Simulation summary

Crystal & Method & q_Hirshfeld(Pt) in the product [e] \\
\hline
gas-phase H2S activation by PtCl2(CO)2 through oxidative addition to yield PtH(SH)Cl2(CO)2 & ωB97X-D3(BJ) & 0.41 \\